DFT results

| Crystal | Symmetry | Case | Method | Remark | Result |
|---|---|---|---|---|---|
| reaction Ni(iPr-dad)2* → Ni(CH3CH(CH3)NCHCHNC(CH3)CH3)(iPr-dad)* + H* on Ni/Si-terminated NiSi(111) precovered with 0.6 iPr-dad per nm² | - | 1.54 nm² cell, iPr-dad: 1,4-diisopropyl-1,4-diazabutadiene | harmonic transition-state theory on RPBE//rev-vdW-DF2 | any barrier to entering the layer is left out; may be too fast, as any rise to the separated fragments isn't counted | common logarithm of the reaction probability per surface collision from the gas phase at 300 °C, layer blocking not included -26.5 |
| otherwise H-covered GaN(0001) | - | reaction H2O(g) + C2H5* → OH* + C2H6(g) (exchange with a surface group; the molecule's H atom bonds to the surface group's C atom, and the rest of the molecule stays on the surface) at a surface Ga atom, H on three top atoms in four, a neighbouring Ga bears H, 1.05 nm² cell | ωB97M-V//r2SCAN+rVV10 | not checked against measurements | forward reaction barrier from the adsorbed state 1.14 eV; E_TS relative to separated reactants -0.25 eV; reverse barrier height with respect to the products in their adsorbed state 0.73 eV |
| near-interface oxygen vacancy in a-ZrO₂/a-Al₂O₃ | - | within non-crystalline Al₂O₃, 0.1 Å from interface no. 1 | HISS | one site in one model; shallow levels aren't counted; includes a wider rearrangement of the stack; a lower structure may be missing | stable charge state at the a-ZrO₂ VBM 2 e; defect charge state with the Fermi level at the conduction band edge of amorphous ZrO₂ -1 e |
| polar orthorhombic (Pca21) Hf0.5Zr0.5O2 with Sr on 6.25% of the cation sites and compensating vacancies on 3.12% of the O sites | - | (111) film at +2% biaxial strain, one quasi-random Hf15Zr15Sr2O62 cell, lowest unconstrained path found for polarization reversal in 32 formula units | HSE06 on r2SCAN+rVV10 geometries | - | computed E_gap (at the transition state) 5.41 eV |
| a-In-Ga-O (cation ratio In:Ga = 2:1) | - | Ga atom (with a share of the trapped electrons; neighbours O at 1.86, 1.87 and 1.99 Å; nearest metal In at 2.64 Å; 4.09 Å from the defect) at interstitial H (charge -1; as a hydroxyl; nearest metals In at 2.5 Å, Ga at 2.6 Å, In at 2.6 Å, In at 2.7 Å and In at 3.3 Å) | LAK ΔSCF on r2SCAN geometries | not checked against measurements; a learned potential made the glass; metals trap two of the electrons, and in HSE06 such forms are almost never as stable as charge +1; without the cell's charged background, about 0.2 eV higher per unit of positive charge | Ga 2p binding energy relative to the average for gallium in the defect-free film -0.93 eV |
| gas-phase protolysis MoO2(acac)2 + (CH3)3CNH2 → MoO2((CH3)3CNH)(acac) + Hacac | - | Hacac: acetylacetone (enol), acac: acetylacetonate | r2SCAN-D4//ωB97X-D3(BJ) | the same calculation in ωB97M-V missed its lab check on activation energies; the saddle lies below the separated products | activation enthalpy at 298 K relative to the separated reactants on the singlet surface 12.6 kJ mol⁻¹ |
| 1st intermediate of aq. Ga-Sb cleavage by H₃PO₄ (GaCl₂(H₂O)-SbH₂, cluster model for GaSb) | - | 3 further explicit waters, etchant at 1 mol/L, a path on which the metal first binds the new group; at this point: with the bond whole and a new group other than water on the metal | ωB97M-V/SMD//B3LYP-D4 | - | bond order (Wiberg) of the Ga–Sb linkage to the departing fragment 0.99; IAO-derived charge of the gallium center 0.64 e; IAO partial charge of the leaving antimony atom 0.19 e |
| ordered Ga₀.₂₅Al₀.₇₅P | P4̄3m | sodium at the aluminum position (Na_Al), alloy with an ordered atomic arrangement | r2SCAN with HSE06 band edges + a polaron self-interaction correction | may be too deep | trap level E_t − E_v (−/2−) 1.24 eV; trap depth E_c − E_t (−/2−) 1.06 eV |
| hydroxylated α-cristobalite SiO₂(101) with 4.9 single silanols per nm² | - | reaction O-ZnMe* + O3 → O-Zn(OOOMe)* (oxidant's insertion; following O-H* + ZnMe2 → O-ZnMe* + CH4; the grafted Zn is bonded to one O of the surface), 1.63 nm² surface cell | rev-vdW-DF2//r2SCAN+rVV10 | not checked against measurements; its electronic state is in doubt; the surface has already gained unpaired spins | E_ads before reaction (negative = bound) -0.40 eV |
| hafnon (HfSiO₄) | - | silicon–titanium complex (Si_Hf–Ti_Hf), charge +1, spin 1/2, about C1 symmetry, nucleus: O with 1 Si at 1.64 Å and 2 Hf at 2.14 to 2.24 Å, 2.54 Å from the atom with the most spin | r2SCAN on HSE06 geometries | in a test radical the isotropic part was over 25% off the all-electron value | ¹⁷O isotropic hyperfine coupling constant -20.1 MHz; anisotropic ¹⁷O hyperfine coupling constant b (A∥ = a + 2b) -17.6 MHz |
| Ba/W co-doped tetragonal ZrO₂ (P42/nmc) with 3.12% Ba and 3.12% W on the cation sites | - | fully relaxed, single Zr₃₀BaWO₆₄ SQS | r²SCAN | not checked against measurements; the tetragonal cell is distorted, and is tetragonal only on average | orientationally averaged ε_∞ 5.03 |
| Si–N bond-breaking reaction between HF and SiF₃-N(SiH₃)₂ (silicon nitride in the cluster approximation) under aqueous conditions | - | 1 extra explicit H2O, 1 M etchant, associative mechanism | ωB97M-V/SMD//B3LYP-D4 | this method missed its lab check; the change with temperature is unreliable; ωB97M-V's Si-N barriers are far below those from measured etch rates | Gibbs free energy barrier at 80 °C (largest rise from the reactants or any preceding minimum) 69.4 kJ mol⁻¹; log10 of the Eyring rate constant per bond (s⁻¹) at 80 °C and 1 M etchant 2.6 |
| product complex of the gas-phase ligand exchange Al(CH3CH(CH3)O)(CH3)2 + Ga(CH3)3 → Al(CH3)3 + Ga(CH3CH(CH3)O)(CH3)2 | - | in the singlet electronic state | ωB97M-V//ωB97X-D3(BJ) | not checked against measurements | relative enthalpy at 298 K (vs. separated reactants) -109.5 kJ mol⁻¹ |
| SiH₃SiH₂SiH₂ adsorbed on the CH₃CH(CH₃)O-precovered, Si-terminated C54-TiSi₂(111) surface (4.4 CH₃CH(CH₃)O/nm²) | - | surface cell area 1.36 nm² | rev-vdW-DF2 | the surface itself rearranges; the layer rearranges into a higher form than its reference, and a lower one may exist; the layer has a lower arrangement that the search missed; the search may have missed a lower arrangement of the layer | d_min(Si_ads-Si_surf) 2.39 Å; longest Si–H bond in the adsorbed species 1.50 Å; longest Si–Si bond in the adsorbed species 2.38 Å |
| beta-Si3N4 | P63/m | B on Si's site next to O on N's site, on the N site with 3 Si neighbours at a mean 1.74 Å, net spin 1 μB at charge -1 and 0 μB at charge -2, in a metastable form at charge -1 | HISS | one charge is never the lowest (negative U); the pair isn't bound at some charges; such values missed their lab check | relaxation energy in charge state -1, from the equilibrium geometry of charge state -2 1.89 eV; Huang–Rhys factor S for relaxation in charge state -1 from the geometry of charge state -2 34; effective phonon energy at charge -1, -1/-2 configuration coordinate 52 meV; relaxation energy in charge state -2, from the equilibrium geometry of charge state -1 1.84 eV; Huang–Rhys factor S for relaxation in charge state -2 from the geometry of charge state -1 27; effective phonon energy at charge -2, -1/-2 configuration coordinate 64 meV |
| monoclinic ZrO2 | P21/c | B on Zr's site | DD-RSH-CAM | this method missed its lab check | trap level E_t − E_v (3+/2+) 1.18 eV; trap depth E_c − E_t (3+/2+) 5.15 eV |
| c-Si | - | nitrogen–sulfur complex (N_Si–S_Si), charge 0, spin 1/2, about C3v symmetry, nucleus: Si with 4 Si at 2.35 to 2.36 Å, 3.84 Å from the atom with the most spin, mean of 3 alike | DD-PBE0 on HSE06 geometries | the cell is far too small for this state; sensitive to the k-mesh | Voronoi atomic spin population ρ 0.007 electrons |
| 4H-SiC | P63mc | Ga on Si's site next to interstitial O, 4H polytype, charge 0, spin 1/2, on the quasi-cubic site of Si, about Cs symmetry, nucleus: O with 1 C at 1.35 Å, 1 Si at 1.65 Å and 1 Ga at 2.01 Å, part of the defect, 1.35 Å from the atom with the most spin | DD-PBE0 on HSE06 geometries | - | ¹⁷O isotropic hyperfine coupling constant -26.3 MHz; anisotropic ¹⁷O hyperfine coupling constant b (A∥ = a + 2b) -17.4 MHz; C_Q(¹⁷O) 8.08 MHz; Voronoi atomic spin population ρ 0.096 electrons |
| bare hexagonal La2O3(0001) | - | ordered monolayer of the sulfonic acid C18H38O3S (R-SO3H → RSO3* + H*, R = octadecyl, H* on a surface anion), 4.99 molecules per nm², 2 per cell | rev-vdW-DF2 | this kind of calculation missed its lab check; such tilts were far too large; includes a rearrangement of the surface | average cant angle of the tails, measured from the surface normal 39 ° |
| H-adsorbed ZrN(100) (θ = 19.1 H/nm², initially adsorbate-free surface) | - | 0.84 nm² surface cell | r2SCAN+rVV10 | a rebuilt layer, which a real surface needn't reach; from a provisional projection | average ICOHP of the H-Zr bonds for added H coordinated to 2 Zr -2.23 eV; average covalent bond order ICOBI between H and Zr for newly added H bonded to 2 Zr 0.40 |
| amorphous In-Ga-Zn oxide (In:Ga:Zn = 2:1:3) | - | 24 In atoms, defect-free, quenched sample 6 | r²SCAN | such values missed their lab check, which had only other elements; a learned potential made the glass | overall mean magnitude of the ¹¹⁵In NMR quadrupolar coupling C_Q 204 MHz; mean absolute ¹¹⁵In quadrupolar coupling constant C_Q over the 7 sites coordinated by 5 O atoms 223 MHz; mean absolute ¹¹⁵In quadrupolar coupling constant C_Q over the 16 sites coordinated by 6 O atoms 187 MHz |
| GaSb | F-43m | in shear on (001) along [100], other stresses relaxed | PBEsol | - | shear component of the Cauchy stress at an imposed shear strain of 1.4% 0.56 GPa; shear component of the Cauchy stress at an imposed shear strain of 3.5% 1.38 GPa; shear component of the Cauchy stress at an imposed shear strain of 7% 2.68 GPa; shear component of the Cauchy stress at an imposed shear strain of 10.5% 3.92 GPa; shear component of the Cauchy stress at an imposed shear strain of 14% 4.96 GPa; shear component of the Cauchy stress at an imposed shear strain of 17.5% 5.58 GPa |
| interstitial Sn in amorphous Ta₃₆Si₁₄N₅₀ | - | largest interstitial voids as initial sites, relaxed, arithmetic mean over sites | RPBE on r2SCAN geometries | the same calculation in r2SCAN missed its lab check; a learned potential made the glass; other atoms move most in some hops; the glass settled further at some sites; an estimate, as the glass settled further at some sites; single hops understate the barrier to diffusion | E_sol(TS) of the lowest-barrier hop, ref. bulk Sn 4.19 eV |
| yttrium and vanadium co-doped o-HfO₂ (Pbcn), dopant contents 3.12% Y and 3.12% V of cation sites | - | fully relaxed, single Hf₃₀YVO₆₄ SQS | r2SCAN+rVV10 | not checked against measurements | pseudocubic lattice parameter, shortest axis 4.906 Å; pseudocubic lattice parameter b_pc, with a_pc ≤ b_pc ≤ c_pc 5.193 Å; largest pseudocubic lattice parameter 5.705 Å |
| a-Ga-Zn-O (cation ratio Ga:Zn = 1:1) | - | Zn atom (neighbours O at 1.88, 1.94, 2.03 and 2.12 Å; nearest metal Ga at 2.81 Å; 2.55 Å from the defect) at an O vacancy (charge +2; the missing O was bonded to 1 Ga and 2 Zn; nearest metals Zn at 2.5 Å, Zn at 2.5 Å, Ga at 2.8 Å, Ga at 3.1 Å and Ga at 3.4 Å) | r²SCAN | such values missed their lab check; a learned potential made the glass; includes a lasting rearrangement of the glass | ⁶⁷Zn quadrupole coupling constant (C_Q) 30.0 MHz; electric-field-gradient (EFG) asymmetry η 0.58 |
| the gas-phase dissociation TeH(OtBu)⁻ → TeH + OtBu⁻ | - | - | ωB97M-V//ωB97X-D3(BJ) | not checked against measurements | 0 K dissociation energy 1.01 eV |
| volume diffusion of N in fcc Ag | - | - | PBEsol | the same calculation in r2SCAN missed its lab check | substitutional nitrogen energy relative to the most stable nitrogen state there 0.73 eV; excess energy of N on an interstitial site over the most favorable N configuration there 0.00 eV |
| La-substituted polar orthorhombic HfO₂ with La on 6.25% of cation sites and 1.56% of the O sites vacant to compensate it | - | -3% biaxially strained (001) film, disorder represented by a single Hf₃₀La₂O₆₃ SQS, concerted polarization flip via Pbcm as the oxygens pass between cations from one side of their plane to the other | LDA | not checked against measurements | ΔE_sw (switching barrier) 114.8 meV per formula unit; energy offset of the reversed-polarization state from the starting state, without dopant migration 5.3 meV per formula unit; ferroelectric polarization P_s along c, half of the total reversal 2P_s 65.0 μC cm⁻² |
| amorphous InGaZnO4 | - | O atom (bonded to 1 Ga and 2 Zn; to 1 In, 1 Ga and 2 Zn without the defect; 3.21 Å from the defect) at interstitial H (charge -1; as a hydroxyl; nearest metals Ga at 2.6 Å, Ga at 2.7 Å, In at 2.9 Å, Ga at 3.0 Å and Ga at 3.4 Å) | LAK on r2SCAN geometries | such values missed their lab check; a learned potential made the glass; metals trap two of the electrons, and in HSE06 such forms are almost never as stable as charge +1; includes a lasting rearrangement of the glass | ¹⁷O quadrupole coupling C_Q (eQV_zz/h) -4.28 MHz |
| displacement of H₂O from [Ir(H₂O)₆]³⁺ by C₃H₄N₂ to form [Ir(C₃H₄N₂)(H₂O)₅]³⁺ in aqueous solution | - | ligand, in any protonation state: pyrazole | r2SCAN-D4/SMD//B3LYP-D4 with 12 explicit outer waters | the same calculation in ωB97M-V/SMD missed its lab check; the method's mean absolute error on like measurements is 2.9 log units | log₁₀ K_bind (25 °C) 10.8 |
| H interstitial in amorphous In-Sn-Zn-O (In:Sn:Zn = 1:1:1) | - | - | DD-PBE0 | a learned potential made the glass; not checked against measurements | standard deviation of ε(+1/-1) across sites (hydride only for q = -1) 0.25 eV |
| ordered In₀.₂₅Al₀.₇₅As | P4̄3m | lithium at the aluminum position (Li_Al), alloy with an ordered atomic arrangement | DD-RSH-CAM | - | Li–As nearest-neighbour bond length for charge 0 2.51 Å; Li off-site displacement, q = 0 0.01 Å; Li–As nearest-neighbour bond length for charge -1 2.44 Å; Li off-site displacement, q = -1 0.07 Å; Li–As nearest-neighbour bond length for charge -2 2.47 Å; Li off-site displacement, q = -2 0.01 Å |